Calculated properties

Q: What does rev-vdW-DF2 give for Au on the Ru site in RuB2 (space group Pmmn) (substitution level 1/8)?
A: The DOS near EF (about ±0.4 eV) is 0.355 states/eV per atom.

Task: estimate the DFT (PBEsol) result for CdZn3O4 (space group Amm2).
Answer: isotropic shear modulus μ (Hill approximation) 26.64 GPa, modulus of elasticity (Hill average) 74.37 GPa, VRH Poisson's ratio 0.396, longitudinal wave velocity of the polycrystalline aggregate 5.182 km s⁻¹, shear sound speed (polycrystalline) 2.153 km s⁻¹ and θD from elastic constants 304.9 K

Task: estimate the HSE06 hybrid DFT result for the (010) surface of In4AlAs2Sb3 (space group Cm) (6.7 Å film).
Answer: ionization potential (IP) 5.17 eV

Q: What does r2SCAN+SOC give for S on the N site in Zr2CN (space group P4/mmm) (substitution level 1/8)?
A: The DOS near EF (about ±0.4 eV) is 0.241 states/eV per atom.

Task: estimate the DFT-LDA result for a (0001) slab of Si3N4 (ca. 7 Å thick).
Answer: ionization potential (IP) 6.10 eV

Task: estimate the r2SCAN+rVV10 result for NaLiAl2Se4 (100) (space group C2221) (9.1 Å thick film).
Answer: conduction band minimum below the vacuum level 3.65 eV

Q: What does r2SCAN meta-GGA give for ordered Sn0.5Ge0.5N (space group Ima2)?
A: The lattice parameter a is 5.663 Å, the lattice constant b is 7.735 Å and the c-axis lattice parameter is 5.092 Å.

Task: estimate the DFT (PBEsol) result for In4AlP2As3 (100) (space group C2) (18.7 Å thick film).
Answer: surface energy σ 0.88 J/m^2

Task: estimate the DFT (PBE) result for a neutral Li interstitial in AgP2 (space group P21/c) (24-atom cell, from the pure elements) (remark: doubtful: it includes the strain energy of another functional's geometry).
Answer: ΔEf 0.71 eV

Q: What does r2SCAN meta-GGA give for MnP-type PdGe (remark: doubtful: it includes the strain energy of another functional's geometry)?
A: The ΔEf is -0.42 eV atom⁻¹.

Task: estimate the DFT (PBEsol) result for LiC (010) (space group Immm) (9.6 Å thick film).
Answer: conduction band minimum below the vacuum level 3.35 eV

Q: What does PET-OMat-S+D3(BJ) (machine-learned potential) give for CdP4 (space group P21/c)?
A: The ΔEf is -0.06 eV atom⁻¹.

Q: What does rVV10 give for Ga4TeSe2S (space group Cm)?
A: The hole eff. mass (directional harmonic avg.) is 0.234 m0, the isotropic shear modulus μ (Hill approximation) is 17.17 GPa, the modulus of elasticity (Hill average) is 43.30 GPa, the maximum zone-centre vibrational frequency of the computational cell is 290.8 cm^-1, the mixing enthalpy with respect to Cm Ga4Se3S and Cm Ga4Te3S is 11.79 meV atom⁻¹ and the VRH Poisson's ratio is 0.261.

Task: estimate the DFT (PBEsol) result for BaSrTiO4 (space group I4mm).
Answer: cell volume per atom 14.3 Å³/atom

Task: estimate the optB86b-vdW result for a neutral missing O atom (site 3 of 3) in ordered Ge0.25Si0.75O2 (space group Cmmm) (24-atom supercell, referenced to the pure elements) (remark: doubtful: it includes the strain energy of another functional's geometry).
Answer: ΔEf 5.03 eV

Q: What does PET-MAD-S 1.6 (machine-learned potential) give for a neutral missing Ti atom in Ti2Pt3Se10 (space group P-3m1) (45-atom supercell, referenced to the pure elements) (remark: doubtful: it includes the strain energy of another functional's geometry)?
A: The ΔEf is 6.06 eV.

Q: What does MACE-MPA-0+D3(BJ) (machine-learned potential) give for Zn2InAl3O8 (space group Cm)?
A: The ΔEf is -2.46 eV atom⁻¹.

Q: What does r2SCAN meta-GGA give for Ag substituting for Cu in Cu (space group Fm-3m) (1 in 27) (remark: doubtful: it includes the strain energy of another functional's geometry)?
A: The substitution energy E_sub is 0.55 eV.

Task: estimate the DFT (PBEsol) result for a neutral missing Pt atom in L12 Pt3Cd (supercell size: 32 atoms, chemical potential limit: Pt-rich).
Answer: ΔEf 1.26 eV

Task: estimate the DFT (PBEsol) result for SrF2 (space group I4/mmm) (at a (001) biaxial strain of -2.25%).
Answer: lattice parameter a 3.987 Å and c-axis lattice parameter 5.864 Å

Task: estimate the HSE06@PBE result for a 2D sheet of BiSbTe3 (space group R3m) (1 ML).
Answer: theoretical band gap 1.23 eV

Task: estimate the r2SCAN meta-GGA result for Zn on the Hg site in MgHgIn4S8 (space group F-43m) (substitution level 1/4).
Answer: lattice parameter a 10.84 Å, mean distance between the dopant and its 4 nearest neighbours 2.382 Å and change in average atomic volume -1.062 %

Task: estimate the DFT-LDA result for a neutral missing Se atom (next to 3 Ti) in TiMoSe4 (space group P-6m2) (supercell of 24 atoms).
Answer: DOS near EF (about ±0.4 eV) 0.285 states/eV per atom

Task: estimate the AM05 result for t-HfO2 (100) (3.6 Å thick film).
Answer: ionization potential (IP) 5.98 eV